DFT results

| crystal | symmetry | system | theory | remark | result |
|---|---|---|---|---|---|
| ferroelectric orthorhombic HfO2 | - | complex formed by a F atom occupying an O lattice site and a Mg atom occupying a Hf lattice site (FO–MgHf), charge 0, spin 1/2, on the O site with 3 Hf at a mean 2.10 Å, about C1 symmetry, nucleus: O with 2 Hf at 2.00 to 2.09 Å and 1 Mg at 2.16 Å, 2.62 Å from the atom with the most spin | DD-PBE0 on HSE06 geometries | this charge is never the stable one; the electron may be partly the host's own | isotropic ¹⁷O hyperfine constant A_iso -9.29 MHz; axial component of the ¹⁷O hyperfine tensor, (A∥ − A_iso)/2 -9.40 MHz; ¹⁷O quadrupole coupling constant -1.20 MHz; net unpaired spin inside the atomic Voronoi polyhedron 0.054 electrons |
| zircon-type HfSiO4 | - | Ti atom occupying a Hf lattice site (TiHf), charge +1, spin 1/2, about C1 symmetry, nucleus: O with 1 Si at 1.61 Å, 1 Hf at 2.21 Å and 1 Ti at 2.23 Å, 2.5 Å from the atom with the most spin | DD-PBE0 on HSE06 geometries | - | isotropic ¹⁷O hyperfine constant A_iso -5.73 MHz; axial component of the ¹⁷O hyperfine tensor, (A∥ − A_iso)/2 -9.00 MHz; ¹⁷O quadrupole coupling constant 4.45 MHz; net unpaired spin inside the atomic Voronoi polyhedron 0.050 electrons |
| monoclinic Ga2O3 | - | complex formed by a Be atom occupying a Ga lattice site and a missing O atom (BeGa–VO), charge 0, spin 1/2, on the Ga site with 4 O at a mean 1.84 Å and the O site with 3 Ga at a mean 1.91 Å, about Cs symmetry, nucleus: O with 4 Ga at 1.88 to 2.07 Å, 2.06 Å from the atom with the most spin | DD-PBE0 on HSE06 geometries | this charge is never the stable one | isotropic ¹⁷O hyperfine constant A_iso -145 MHz; axial component of the ¹⁷O hyperfine tensor, (A∥ − A_iso)/2 -9.80 MHz; ¹⁷O quadrupole coupling constant -2.53 MHz; net unpaired spin inside the atomic Voronoi polyhedron 0.078 electrons |
| low quartz (SiO2) | - | complex formed by a Ge atom occupying a Si lattice site and the Cu interstitial (Ge_Si–Cu_i), charge 0, spin 1/2, about C1 symmetry, nucleus: O with 2 Si at 1.65 to 1.66 Å and 1 Cu at 1.98 Å, 1.98 Å from the atom with the most spin | r2SCAN on HSE06 geometries | this charge is never the stable one; in a test radical the isotropic part was over 25% off the all-electron value | isotropic ¹⁷O hyperfine constant A_iso -23.3 MHz; axial component of the ¹⁷O hyperfine tensor, (A∥ − A_iso)/2 -3.31 MHz |
| monoclinic ZrO2 | - | complex formed by a N atom occupying an O lattice site and a Nb atom occupying a Zr lattice site (NO–NbZr), charge +1, spin 1/2, on the O site with 3 Zr at a mean 2.09 Å, about C1 symmetry, nucleus: O with 3 Zr at 2.19 to 2.28 Å and 1 Nb at 2.23 Å, 2.85 Å from the atom with the most spin | r2SCAN on HSE06 geometries | this charge is never the stable one; in a test radical the isotropic part was over 25% off the all-electron value | isotropic ¹⁷O hyperfine constant A_iso -9.68 MHz; axial component of the ¹⁷O hyperfine tensor, (A∥ − A_iso)/2 -4.35 MHz |
| theta-Al2O3 | - | complex formed by a N atom occupying an O lattice site and the H interstitial (N_O–H_i), charge -1, spin 1/2, on the O site with 3 Al at a mean 1.83 Å, about Cs symmetry, nucleus: O with 4 Al at 1.84 to 2.00 Å, 2.38 Å from the atom with the most spin, mean of 2 alike | r2SCAN on HSE06 geometries | this charge is never the stable one; in a test radical the isotropic part was over 25% off the all-electron value | isotropic ¹⁷O hyperfine constant A_iso -56.6 MHz; axial component of the ¹⁷O hyperfine tensor, (A∥ − A_iso)/2 -4.00 MHz |
| hexagonal La2O3 | P-3m1 | Hf on La's site next to interstitial O, charge +2, spin 1/2, about C1 symmetry, nucleus: O with 1 O at 2.43 Å and 5 La at 2.65 to 2.77 Å, with the most spin | r2SCAN on HSE06 geometries | in a test radical the isotropic part was over 25% off the all-electron value | isotropic ¹⁷O hyperfine constant A_iso -94.7 MHz; axial component of the ¹⁷O hyperfine tensor, (A∥ − A_iso)/2 -99.1 MHz |
| zircon (ZrSiO4) | - | complex formed by a La atom occupying a Zr lattice site and a La atom occupying a Zr lattice site (LaZr–LaZr), charge +2, spin 2, about C2 symmetry, nucleus: O with 1 Si at 1.67 Å and 2 Zr at 2.24 to 2.32 Å, 5.67 Å from the atom with the most spin, mean of 2 alike | PBEsol on HSE06 geometries | the defect's images may have set the spin's place | isotropic ¹⁷O hyperfine constant A_iso -8.18 MHz; axial component of the ¹⁷O hyperfine tensor, (A∥ − A_iso)/2 -12.6 MHz; ¹⁷O quadrupole coupling constant -3.19 MHz; net unpaired spin inside the atomic Voronoi polyhedron 0.325 electrons |
| HfZrO4 | Pc, no. 7 | complex formed by a Mg atom occupying a Hf lattice site and a Sr atom occupying a Hf lattice site (MgHf–SrHf), polar orthorhombic phase, Hf and Zr in alternate (001) planes, charge -1, spin 1/2, about C1 symmetry, nucleus: O with 2 Zr at 2.11 to 2.22 Å, 1 Hf at 2.18 Å, 1 Mg at 2.24 Å and 1 O at 2.40 Å, 3.14 Å from the atom with the most spin | r2SCAN on HSE06 geometries | this charge is never the stable one; in a test radical the isotropic part was over 25% off the all-electron value | isotropic ¹⁷O hyperfine constant A_iso -22.8 MHz; axial component of the ¹⁷O hyperfine tensor, (A∥ − A_iso)/2 -15.6 MHz |
| MgO | Fm-3m, no. 225 | complex formed by a N atom occupying an O lattice site and the H interstitial (N_O–H_i), charge +1, spin 1/2, about Cs symmetry, nucleus: O with 6 Mg at 2.05 to 2.12 Å, 2.99 Å from the atom with the most spin, mean of 2 alike | PBEsol on HSE06 geometries | - | isotropic ¹⁷O hyperfine constant A_iso 0.11 MHz; axial component of the ¹⁷O hyperfine tensor, (A∥ − A_iso)/2 -2.98 MHz; ¹⁷O quadrupole coupling constant -0.23 MHz; net unpaired spin inside the atomic Voronoi polyhedron 0.017 electrons |
| cubic Y2O3 | - | complex formed by an Al atom occupying an Y lattice site and a N atom occupying an O lattice site (AlY–NO), charge 0, spin 1/2, on the Y site with 6 O at a mean 2.28 Å, about C1 symmetry, nucleus: O with 1 Al at 1.85 Å and 3 Y at 2.33 to 2.41 Å, 2.9 Å from the atom with the most spin | r2SCAN on HSE06 geometries | in a test radical the isotropic part was over 25% off the all-electron value | isotropic ¹⁷O hyperfine constant A_iso -6.61 MHz; axial component of the ¹⁷O hyperfine tensor, (A∥ − A_iso)/2 -3.89 MHz |
| rutile TiO2 | - | Os atom occupying a Ti lattice site (OsTi), charge +3, spin 1/2, about D2h symmetry, nucleus: O with 1 Os at 1.84 Å and 2 Ti at 2.14 to 2.15 Å, 1.84 Å from the atom with the most spin, mean of 2 alike | r2SCAN on HSE06 geometries | in a test radical the isotropic part was over 25% off the all-electron value | isotropic ¹⁷O hyperfine constant A_iso 1.74 MHz; axial component of the ¹⁷O hyperfine tensor, (A∥ − A_iso)/2 1.87 MHz |
| rutile SnO2 | P4_2/mnm, no. 136 | Co atom occupying a Sn lattice site (CoSn), charge 0, spin 1/2, about D2h symmetry, nucleus: O with 1 Co at 1.92 Å and 2 Sn at 2.11 Å, 1.92 Å from the atom with the most spin, mean of 2 alike | PBEsol on HSE06 geometries | - | isotropic ¹⁷O hyperfine constant A_iso -3.36 MHz; axial component of the ¹⁷O hyperfine tensor, (A∥ − A_iso)/2 -13.5 MHz; ¹⁷O quadrupole coupling constant 6.61 MHz; net unpaired spin inside the atomic Voronoi polyhedron 0.073 electrons |
| zinc-blende GaP | F-43m | O on P's site next to a vacancy of Ga, charge -1, spin 1/2, about C1 symmetry, nucleus: O with 3 Ga at 1.99 Å, part of the defect, 4.23 Å from the atom with the most spin | HSE06 | - | isotropic ¹⁷O hyperfine constant A_iso 0.28 MHz; axial component of the ¹⁷O hyperfine tensor, (A∥ − A_iso)/2 -0.20 MHz; ¹⁷O quadrupole coupling constant 7.59 MHz; electric field gradient asymmetry parameter 0.03; net unpaired spin inside the atomic Voronoi polyhedron 0.001 electrons; PAW-sphere p spin population of the atom 0.001 electrons |
| hexagonal GeO2 | - | complex formed by a F atom occupying an O lattice site and a F atom occupying an O lattice site (FO–FO), charge +1, spin 1/2, about C1 symmetry, nucleus: O with 2 Ge at 1.74 to 1.76 Å, 3.07 Å from the atom with the most spin | r2SCAN on HSE06 geometries | this charge is never the stable one; in a test radical the isotropic part was over 25% off the all-electron value | isotropic ¹⁷O hyperfine constant A_iso -18.5 MHz; axial component of the ¹⁷O hyperfine tensor, (A∥ − A_iso)/2 -3.31 MHz |